formula	space group	case	functional	result
GaAlP2	P-4m2	-1.5% uniaxial strain along [100]	GFN1-xTB (tight binding)	strain energy per atom 1.597 meV/atom; uniaxial stress (tension positive) -1.588 GPa
Ruddlesden-Popper strontium orthotitanate	-	+1% biaxial strain in the (110) plane	PET-OMAD-S (machine-learned potential)	strain energy per atom 2.177 meV/atom; average in-plane stress (σxx + σyy)/2 (tensile > 0) 2.548 GPa
Tl2Pb2S3	C2/m, No. 12	-2% biaxial strain in the (001) plane	vdW-DF-cx	strain energy per atom 4.817 meV/atom; average in-plane stress (σxx + σyy)/2 (tensile > 0) -1.400 GPa
NbAs2	C2/m	-3% biaxial strain in the (100) plane	r²SCAN	strain energy per atom 28.63 meV/atom; average in-plane stress (σxx + σyy)/2 (tensile > 0) -8.740 GPa